{"compound": "La2Rh3PtP4", "space_group": "C222", "system": "neutral La vacancy, 30-atom cell, from the pure elements", "method": "r2SCAN+SOC", "remark": "doubtful: it includes the strain energy of another functional's geometry", "formation energy [eV]": 5.14}
{"compound": "trigonal TaHf₂S₄Se₂", "space_group": "P3m1, no. 156", "system": "V_S[0] defect (site 2 of 4), 36-atom cell, from the pure elements", "method": "PET-OMAD-S (machine-learned potential)", "remark": "doubtful: it includes the strain energy of another functional's geometry", "formation energy [eV]": 2.85}
{"compound": "BaGa", "space_group": "R-3m", "system": "neutral Ga interstitial, 28-atom cell, Ba-rich", "method": "DFT (r2SCAN)", "remark": "doubtful", "formation energy [eV]": 1.16}
{"compound": "triclinic In₄Ba₉N", "space_group": "P1̄, no. 2", "system": "Ba_In[0] defect, 28-atom cell, from the pure elements", "method": "DFT (PBEsol)", "formation energy [eV]": 1.07}
{"compound": "tetragonal ZnY₄Se₃", "space_group": "I4/mmm, no. 139", "system": "V_Y[0] defect (next to 5 Se and 1 Zn), 32-atom cell, from the pure elements", "method": "r2SCAN+SOC", "formation energy [eV]": 2.18}
{"compound": "Au2In2BiSb", "space_group": "P-4m2", "system": "neutral In vacancy (site 2 of 2), 24-atom cell, from the pure elements", "method": "LAK", "remark": "doubtful: it includes the strain energy of another functional's geometry", "formation energy [eV]": 0.20}
{"compound": "cubic Ru₄NdSb₁₂", "space_group": "Im3̄, no. 204", "system": "Sb_Ru[0] defect, 34-atom cell, from the pure elements", "method": "DFT (PBEsol)", "formation energy [eV]": 2.78}
{"compound": "rhombohedral RbBrCl₂", "space_group": "R3̄m, no. 166", "system": "Br_Cl[0] defect, 48-atom cell, from the pure elements", "method": "SevenNet-l3i5 (machine-learned potential)", "formation energy [eV]": 0.21}